Calculated properties

[DFT-PBEsol] orthorhombic Ni4B3, +0.8% biaxial strain parallel to (010): D(E) averaged from about 0.4 eV below to about 0.4 eV above E_F = 0.334 states/eV per atom, strain energy E_s = 1.015 meV/atom, average in-plane normal stress (+ tensile, − compressive) = 2.637 GPa
[PBE+D3(BJ)] ordered In0.25Ga0.75Te0.25Se0.75 (space group P3m1), ε_[11-20] = +2%, uniaxial: ⟨ε_⊥⟩ = -0.493 %
[DFT-PBE] InAg3O2 (space group Pmma): lowest optical phonon frequency at Γ (imaginary shown as negative) = -33.67 cm⁻¹
[PW91] NbSF2 (space group P4/mmm): D(E) averaged from about 0.2 eV below to about 0.2 eV above E_F = 0.467 states/eV per atom, average Fermi velocity = 4.948 10⁵ m/s
[DFT (LDA)] ordered TlTa0.5Nb0.5O3 (space group P4/mmm), [110] axis strained by +3%, remaining dimensions unchanged (remark: doubtful: it includes the strain energy of another functional's geometry): strain energy E_s = 22.30 meV/atom
[DFT-r2SCAN] Zr2Al (space group I4/mcm), +1% biaxial strain parallel to (001): (001) out-of-plane strain = -1.083 %
[PET-MAD-S 1.6 (machine-learned potential)] ordered Ge0.5Sn0.5O2 (space group P2_1/c): lowest optical phonon frequency at Γ (imaginary shown as negative) = 140.3 cm⁻¹
[PET-OMAD-S (machine-learned potential)] Sc3In2N5 (space group I4/mmm): formation energy per atom = -1.17 eV atom⁻¹